Calculated properties

alpha-quartz SiO2, S at the O position complexed with a Si-site vacancy, charge state +2 | r²SCAN (remark: such values missed their lab check; an unsure alignment) | initial-state shift in Si 2p core-electron binding energy (ΔCEBE) from its perfect-crystal value, for a single atom 3.4 Å from the defect center: 1.88 eV | initial-state shift in Si 2p core-electron binding energy (ΔCEBE) from its perfect-crystal value, for a single atom 3.5 Å from the defect center: 1.33 eV | initial-state shift in Si 2p core-electron binding energy (ΔCEBE) from its perfect-crystal value, for a single atom 3.9 Å from the defect center: 1.88 eV | initial-state shift in Si 2p core-electron binding energy (ΔCEBE) from its perfect-crystal value, for a single atom 4.3 Å from the defect center: 1.47 eV | initial-state shift in O 1s core-electron binding energy (ΔCEBE) from its perfect-crystal value, for a single atom 4.6 Å from the defect center: 3.84 eV | initial-state shift in Si 2p core-electron binding energy (ΔCEBE) from its perfect-crystal value, for a single atom 4.7 Å from the defect center: 1.83 eV